Calculated properties

compound; system; method; remark; result
gaseous TiCl3(hfac); name: trichloro(hexafluoroacetylacetonato)titanium; PBE0-D3(BJ)//ωB97X-D3(BJ); not checked against measurements; "vertical ionization energy 10.35 eV; adiabatic ionization energy 9.82 eV; vertical electron affinity 2.61 eV; adiabatic electron affinity 2.97 eV; anion vertical detachment energy 3.53 eV"
gaseous MnCp(CO)2(NCMe); name: (acetonitrile)dicarbonyl(cyclopentadienyl)manganese; ωB97M-V//ωB97X-D3(BJ); not checked against measurements; "vertical ionization energy 6.28 eV; anion vertical detachment energy (the anion is in loosely held pieces) 2.07 eV"
gaseous Y(iPr-fmd)3; name: tris(N,N'-diisopropylformamidinato)yttrium; ωB97M-V//ωB97X-D3(BJ); not checked against measurements; "vertical ionization energy 7.21 eV; adiabatic ionization energy 6.81 eV"
gaseous HfCl4(C2H4); name: tetrachloro(ethylene)hafnium; CCSD(T)//ωB97X-D3(BJ); not checked against measurements; "vertical ionization energy 11.05 eV; vertical electron affinity 0.62 eV; adiabatic electron affinity 1.95 eV; anion vertical detachment energy 3.21 eV"
gaseous LaH(NEtMe)2; name: bis(ethylmethylamido)hydridolanthanum; B2GP-PLYP-D3(BJ)//ωB97X-D3(BJ); not checked against measurements; "vertical ionization energy 7.45 eV; adiabatic ionization energy 6.74 eV; vertical electron affinity 0.29 eV; adiabatic electron affinity 0.42 eV; anion vertical detachment energy 0.57 eV"
gaseous NbF5(py); name: pentafluoro(pyridine)niobium; ωB97M-V//ωB97X-D3(BJ); not checked against measurements; "vertical ionization energy 10.61 eV; adiabatic ionization energy 10.20 eV; vertical electron affinity 0.77 eV; adiabatic electron affinity 1.37 eV; anion vertical detachment energy 2.04 eV"
gaseous HfCl3(OAc); name: (acetato)trichlorohafnium; CCSD(T)//ωB97X-D3(BJ); not checked against measurements; "vertical ionization energy 11.42 eV; adiabatic ionization energy 10.47 eV; vertical electron affinity 0.28 eV; adiabatic electron affinity 0.87 eV; anion vertical detachment energy 2.33 eV"
gaseous Cr(CO)5(OH2); name: aquapentacarbonylchromium; r2SCAN-D4//ωB97X-D3(BJ); "not checked against measurements; the double hybrid and the other functionals disagree"; "vertical ionization energy 7.90 eV; adiabatic ionization energy 7.65 eV; vertical electron affinity 1.04 eV"
gaseous GaCl2(iPr-amd); name: dichloro(N,N'-diisopropylacetamidinato)gallium; B2GP-PLYP-D3(BJ)//ωB97X-D3(BJ); not checked against measurements; "vertical ionization energy 8.39 eV; adiabatic ionization energy 8.06 eV; adiabatic electron affinity 0.21 eV; anion vertical detachment energy 2.08 eV"
gaseous IrCp(vtms)(CO); name: carbonyl(cyclopentadienyl)(vinyltrimethylsilane)iridium; B2GP-PLYP-D3(BJ)//ωB97X-D3(BJ); not checked against measurements; "vertical ionization energy 7.53 eV; adiabatic ionization energy 7.03 eV"
gaseous P(NEt2)2(OH); name: bis(diethylamino)(hydroxy)phosphine; ωB97M-V//ωB97X-D3(BJ); not checked against measurements; "vertical ionization energy 7.34 eV; adiabatic ionization energy 7.04 eV"
gaseous AlMe3(NMe3); name: trimethyl(trimethylamine)aluminium; CCSD(T)//ωB97X-D3(BJ); not checked against measurements; "vertical ionization energy 8.97 eV; adiabatic ionization energy 7.89 eV"